Formula	Symmetry	Case	Method	Remark	Result	measured
orthorhombic ordered In0.5Ga0.5As	Cmmm, #65	-	GGA-PBEsol	-	cell volume per atom 26.8 Å³/atom	-
orthorhombic Sr2Cu3ZnSn4	C222, #21	-	vdW-DF3-opt1	-	density of states N(E) averaged over approximately EF ± 0.4 eV 0.357 states/eV per atom	-
orthorhombic yttrium indate	Pnma, #62	gallium replacing indium, 1/8 substitution	GGA-PBEsol	-	ΔE_sub -0.78 eV	-
monoclinic nickel tungsten oxide	-	sodium replacing tungsten, 1/4 substitution	CAM-B3LYP	not the ground state	calculated largest energy gap near the Fermi level 3.132 eV; calculated gap between the highest occupied and lowest unoccupied levels 3.132 eV; net spin magnetic moment per cell 5 μB; highest spin moment of any atom 1.031 μB	undoped NiWO4 (wolframite, P2/c): band gap 2.97 eV
monoclinic Zr6B2CS3	C2/m, #12	(100) surface plane, 7.5 Å thick film	r2SCAN+SOC	-	vacuum work function 3.59 eV	-
HfVGe	P4/nmm	(100) surface, 11.0 Å film	HSE	-	density of states N(E) averaged over approximately EF ± 0.2 eV 0.454 states/eV per atom	-
monoclinic Pb3Sn2S2Te3	Cm, #8	-	TASK	doubtful	me* 0.16 m₀	-
monoclinic CsLiCd3O4	Cm, #8	(010) surface plane, 5.6 Å thick film	HSE	-	electron affinity (EA) 3.02 eV	-
PdIn2	I4/mcm	-	r2SCAN+D3(BJ)	doubtful	density of states N(E) averaged over approximately EF ± 0.2 eV 0.349 states/eV per atom	-
orthorhombic YbPdZn	Pnma, #62	(001) surface plane, 15.6 Å thick film	N12	doubtful: it includes the strain energy of another functional's geometry	surface energy per unit area 1.17 J m⁻²	-
monoclinic ordered Ga2.5Al0.5NAs2	Cm, #8	bismuth replacing arsenic (site 4 of 4), 1/12 substitution	vdW-DF2	-	density of states N(E) averaged over approximately EF ± 0.4 eV 0.056 states/eV per atom	-
orthorhombic Co3Cu2Al8	Cmmm, #65	(110) surface plane, 6.5 Å thick film	LDA	doubtful: it includes the strain energy of another functional's geometry	surface energy per unit area 1.61 J m⁻²	-
tetragonal Pb4GeSe5	I4, #79	-	r²SCAN	-	heat of formation -0.56 eV/atom	-
tetragonal Sr5Cu2O8	I4/mmm, #139	barium replacing strontium (site 2 of 2), 1/15 substitution	DD-RSH-CAM+SOC	-	calculated largest energy gap near the Fermi level 3.790 eV; calculated gap between the highest occupied and lowest unoccupied levels 3.790 eV	-
orthorhombic Sn2SiN4	Imma, #74	-	SOGGA	-	hole effective mass (harmonic mean over directions) 0.923 m₀; highest Γ-point phonon frequency of the simulation cell 801.7 cm^-1; ΔH_mix relative to Si3N4 (Fd-3m) and Sn3N4 (Fd-3m) 114.4 meV per atom	-
TaCoAl5	P4/mmm	neutral Ta vacancy, 28-atom cell	GGA-PBEsol	-	density of states N(E) averaged over approximately EF ± 0.4 eV 0.402 states/eV per atom	-
monoclinic TiTa5	P2_1/m, #11	(010) surface plane, 9.2 Å thick film	HSE	-	vacuum work function 4.97 eV	-
rhombohedral Pt2AuCu	R-3m, #166	(10-10) surface plane, 8.0 Å thick film	GGA-PBEsol	-	vacuum work function 5.35 eV	-
hexagonal Nb4InC2P	P-6m2, #187	(11-20) surface plane, 4.8 Å thick film	HSE	-	calculated bandgap 0.00 eV	-
ScCu3Ga2	P63/mmc	(10-10) surface, 3.6 Å film	LDA	doubtful: it includes the strain energy of another functional's geometry	surface energy per unit area 1.68 J m⁻²	-
monoclinic MgSnZn2O4	Cm, #8	(010) surface plane, 5.0 Å thick film	LDA	-	calculated minimum direct band gap 2.059 eV	-
monoclinic SrMgCu2Ga2	C2/m, #12	-	GGA-PBEsol	-	density of states N(E) averaged over approximately EF ± 0.4 eV 0.400 states/eV per atom	-
tetragonal Ba4SbTe2Cl	I4/mmm, #139	-	r2SCAN+D3(BJ)-ATM	-	heat of formation -2.03 eV/atom	-
AgCuCdSiS4	I-4	Sb substituting for Cd, 1 in 4	r2SCAN+rVV10	-	calculated largest energy gap near the Fermi level 0.201 eV; calculated gap between the highest occupied and lowest unoccupied levels 0.000 eV	-